When zinc-blende aluminum nitride (type: rock salt) is calculated with derived from the RPA on a second structure type (on r²SCAN's orbitals), the magnitude of the RPA total-energy difference relative to the rocksalt (B1) phase is 125 meV atom⁻¹.